{"formula": "pseudomorphic Si0.75Ge0.25(001)-2×1 on the Si lattice (−1.0% strain), with co-adsorbed H on sites surrounding the reaction site", "case": "reaction SiH2Cl2(g) → SiH2Cl* + Cl* (dissociative adsorption) at the two atoms of one dimer (bare Si and bare Si), A = 2.36 nm² per surface cell", "xc": "transition-state theory on HSE06-D3(BJ)//r2SCAN+rVV10", "remark": "r2SCAN+rVV10 missed its lab check on barriers; one random arrangement of the alloy", "log10 of the reaction rate per free site in s⁻¹ from the gas at 1 Torr and 400 °C": 4.3, "log10 of the reaction rate per free site in s⁻¹ from the gas at 1 Torr and 600 °C": 3.7, "log10 of the reaction rate per free site in s⁻¹ from the gas at 1 Torr and 800 °C": 3.3, "log10 of the reaction rate per free site in s⁻¹ from the gas at 1 Torr and 1000 °C": 3.1}
{"formula": "adsorbate-free TiN(100)", "case": "reaction MoO2Cl2 → MoO2Cl* + Cl* (dissociative adsorption), A = 1.16 nm² per surface cell", "xc": "r2SCAN+rVV10", "remark": "this method missed its lab check on barriers", "activation energy from the adsorbed state [eV]": 0.87, "ΔE‡ measured from the infinitely separated reactants [eV]": -3.99, "reverse barrier [eV]": 0.26}
{"formula": "the gas-phase dissociation RuClBr2 → RuBr2 + Cl", "xc": "r2SCAN-D4//ωB97X-D3(BJ)", "remark": "not checked against measurements", "D_0 [eV]": 2.89}
{"formula": "CoCl* on Co/Si-terminated CoSi(100)", "xc": "rev-vdW-DF2", "minimum adsorbate–surface Co–Si distance [angstrom]": 2.18, "shortest adsorbate-surface Co-Co bond length [angstrom]": 2.48, "minimum adsorbate–surface Cl–Co distance [angstrom]": 2.30, "Co–Cl bond distance in the adsorbate [angstrom]": 2.20}
{"formula": "a-In–Ga–Zn–O with cation ratio In:Ga:Zn = 1:3:2", "case": "O atom (neighbours Ga at 1.88 Å (which has 4 O), Ga at 1.91 Å (4 O), Zn at 2.00 Å (5 O), In at 2.30 Å (5 O)), defect-free, melt-quenched sample 3, broadened by 1 eV, energy scale aligned to the experimental peak of ZnO", "xc": "r2SCAN with a full core hole", "remark": "not checked against measurements; a learned potential made the glass", "O K-edge absorption cross section at the 1st of 3 peaks [Mb]": 1.04, "σ_abs at O K-edge peak 2 of 3 [Mb]": 1.29, "O K-edge absorption cross section at the 3rd of 3 peaks [Mb]": 0.36}
{"formula": "In/Ta co-substituted anatase TiO2 with 1 In and 1 Ta on the Ti sublattice per 8 f.u.", "case": "lowest-energy configuration found, relaxed to zero stress, space group P-42m", "xc": "DD-PBE0 on r2SCAN+rVV10 geometries", "remark": "not checked against measurements; its symmetry isn't settled", "calculated band gap [eV]": 3.5}
{"formula": "monoclinic ZrO2(-111) hydroxylated to 4.5 bridged OH groups/nm²", "case": "surface Zr atom (bonded to 6 O, and to Cl of the adsorbate; 1.6 Å below the adsorbate-free surface's top heavy atom; one of 2 alike) beside reacted Si(nPr)Cl3 (split into C3H7Cl2Si (on O and Zr) and Cl (on Zr)), adsorbate coverage of 0.75 per nm²", "xc": "r2SCAN ΔSCF on r2SCAN+rVV10 geometries", "remark": "its lab check passed, but had no case like this; its calibration, in a metal, may not carry over; other products may be lower; less sure for a transition metal in a compound", "Zr 3d5/2 binding energy (referenced to the vacuum level of the adsorbate-free surface, calibrated to one measured line) [eV]": 186.20}
{"formula": "amorphous MoO3 with 4.1 × 10¹⁴ OH/cm² (model of Mo native oxide)", "case": "reaction O-[C3H9Si]* + HfCl4 → O-HfCl3* + [C3H9Si]Cl at a full inhibitor layer of (dimethylamino)trimethylsilane (bound by SiMe3(NMe2) + H* → SiC3H9* + C2H7N; 2.7 per nm²), less one molecule per cell,, lateral cell area 1.46 nm², under 10 Pa of gas", "xc": "transition-state theory on HSE06-D3(BJ)//r2SCAN+rVV10", "remark": "not checked against measurements; one patch of a glass that a learned potential made; with estimated vibrations", "log10 k_fwd (k_fwd in s⁻¹, adsorbed reactant) at 250 °C": -3.6}
{"formula": "vitreous AlN", "case": "one Kr atom, at the minimum-energy site of one simulation cell, centre 0.79 Å from the closest atom of the guest-free glass, closest contact Kr···Al = 2.55 Å", "xc": "PBE0-D3(BJ) on r2SCAN+rVV10 geometries", "remark": "not checked against measurements; a learned potential made the glass; bonds of the glass change", "ΔE_sol (free gas → dissolved state, negative if exothermic) [eV]": 3.21}
{"formula": "V_O filled by one H in amorphous In-Zn-O, In:Zn = 1:2", "case": "site-averaged, EF at the CBM, relative to ½O2 and ½H2", "xc": "HSE06", "remark": "a learned potential made the glass; not checked against measurements; some of its traps are shallow in r2SCAN, and may ionise in a larger cell", "formation energy at charge -1 [eV]": 4.53}
{"formula": "gaseous MnMe", "case": "name: methylmanganese", "xc": "ωB97M-V without VV10//ωB97X-D3(BJ)", "remark": "not checked against measurements; a ground state's spin is unsure", "isotropic static electronic polarizability [Å³]": 10.8}
{"formula": "bare (0001) face of ruthenium", "case": "CF3COOH adsorbed, lateral cell area 1.01 nm², under 10 Pa of gas", "xc": "transition-state theory on rev-vdW-DF2//r2SCAN+rVV10", "remark": "this method missed its lab check on desorption", "log10 of the equilibrium fractional coverage of the molecular (non-dissociated) precursor state at 250 °C, ignoring its reactions": -4.0}
{"formula": "Si", "sg": "Fd-3m", "case": "(111) cleavage through a layer of substitutional Mg on Si sites, magnesium sheet concentration 1.95/nm², equivalent to 1 in every 4 primitive planar cells, neutral supercell, split at an interlayer distance of 2.36 Å", "xc": "r2SCAN", "remark": "not checked against measurements; may depend on the slab's thickness; less certain, as the guest may lift the face's reconstruction", "E_seg per Mg atom (bulk → relaxed cleavage surface, negative values weaken cohesion) [eV]": -2.56, "relative change in relaxed work of separation with respect to the pure crystal [%]": -26.4, "ideal work of separation to form two relaxed surfaces [J m-2]": 2.23}
{"formula": "Ce-doped polar orthorhombic (Pca2_1) HfO2 with Ce on 12.5% of cation sites, the dopants filling adjacent cation planes normal to the polar phase's c axis in turn", "case": "zero stress, Hf28Ce4O64 supercell, homogeneous switching via Pbcm with O atoms crossing the cation planes", "xc": "PBEsol", "remark": "the same calculation in r2SCAN+rVV10 missed its lab check; real films switch at far lower fields", "Ec,int from the path's maximum slope, forward direction [MV/cm]": 16.5, "backward intrinsic coercive field (maximum-slope estimate from the switching path) [MV/cm]": 16.4}
{"formula": "gaseous CrI", "case": "name: chromium monoiodide", "xc": "ωB97M-V without VV10//ωB97X-D3(BJ)", "remark": "not checked against measurements", "isotropic static electronic polarizability [Å³]": 11.6}
{"formula": "amorphous SiO2 with 4.1 OH per nm²", "case": "Hf(NO3)4 adsorbed on a full inhibitor layer of acetic acid (bound by AcOH + OH* → C2H3O2* + H2O; 3.4 per nm²), 1.45 nm² cell", "xc": "rev-vdW-DF2//r2SCAN+rVV10", "remark": "not checked against measurements; one patch of a glass that a learned potential made; the slab has a lower form", "molecular ΔE_ads (negative for binding) [eV]": -1.26}